Compound & Space group & Functional & Result \\
\hline
RbAgThCl$_6$ & P$\bar{3}$1c, No. 163 & r2SCAN+rVV10 & mean Bader charge on rubidium atoms 0.89 e; mean Bader charge on silver atoms 0.63 e; mean Bader charge on thorium atoms 2.63 e; mean Bader charge on chlorine atoms -0.69 e \\
La$_7$Co$_2$In$_2$ & Cmmm, No. 65 & r²SCAN & mean Bader charge on lanthanum atoms 0.93 e; mean Bader charge on cobalt atoms -1.78 e; mean Bader charge on indium atoms -1.46 e \\